According to GGA-PBEsol, the band of the rock of CH3 bonded to Si (mixed with the antisymmetric Si-C stretch of CH3 bonded to Si; the 2nd highest in wavenumber of 3 such; 2 modes per cell) at the reacting site before the step O-SiMe3* + ZrCp(NMe2)3 → O-Zr(C5H5)(NMe2)2* + SiMe3(NMe2) (earlier: SiMe3(NMe2) binds at O-H and loses NMe2 as HNMe2) on α-cristobalite SiO2(101) with 4.9 single silanols per nm² (1.6 nm² cell) (remark: not checked against measurements; rough, from few k-points) has an IR band intensity per simulation cell (sum over both field directions parallel to the surface) of 96 km/mol. At the r2SCAN ΔSCF on r2SCAN+rVV10 geometries level, a C atom (in C8H18N2W; bonded to N and 3 C; one of 2 alike) of the adsorbed product of the step O-H* + O-W(NtBu)2(NMe2)* → (O)2W(NtBu)2* + HNMe2 (earlier: W(NtBu)2(NMe2)2 binds at O-H and loses NMe2 as HNMe2) on amorphous InGaZnO4 with 6.9 OH per nm² (coverage 0.86 per nm²) (remark: not checked against measurements; one small patch, and a learned potential made the glass; the surface is metastable, as it has a lower form; the product may have lower forms) shows a core-level C 1s binding-energy shift (relative to C bonded to N and 3 C in gaseous W(NtBu)2(NMe2)2) of -0.17 eV, an initial-state part of the C 1s shift (relative to C bonded to N and 3 C in gaseous W(NtBu)2(NMe2)2) of 0.56 eV and a final-state (screening) part of the C 1s shift (relative to C bonded to N and 3 C in gaseous W(NtBu)2(NMe2)2) of -0.73 eV.